monoclinic ZrO₂, Cᵢ, charge +1, spin 1/2, about C1 symmetry, nucleus: Zr with 7 O at 2.04 to 2.26 Å, 3.02 Å from the atom with the most spin by HSE (remark: this charge is never the stable one; the isotropic part is numerically unsure by about 3 MHz; the isotropic part lacks core polarization) -> ⁹¹Zr isotropic hyperfine coupling constant -19.9 MHz
ZrHfO₄ (space group No. 7), N_O-V_O associate, polar orthorhombic phase, Hf and Zr in alternate (001) planes, charge 0, spin 1/2, on the O site with 1 Hf and 2 Zr at a mean 2.11 Å and the O site with 2 Hf and 2 Zr at a mean 2.19 Å, about C1 symmetry, nucleus: Zr with 5 O at 2.04 to 2.26 Å and 1 N at 2.07 Å, 3.93 Å from the atom with the most spin by DD-PBE0 on HSE06 geometries (remark: the isotropic part is numerically unsure by about 3 MHz; the isotropic part lacks core polarization) -> ⁹¹Zr isotropic hyperfine coupling constant -14.0 MHz
α-quartz SiO₂ (space group No. 154), Zr_Si-V_O associate, charge +1, spin 1/2, about C1 symmetry, nucleus: Zr with 3 O at 1.89 Å, part of the defect, 3.03 Å from the atom with the most spin by DD-PBE0 on HSE06 geometries (remark: this charge is never the stable one; the isotropic part is numerically unsure by about 3 MHz; the isotropic part lacks core polarization) -> ⁹¹Zr isotropic hyperfine coupling constant -264 MHz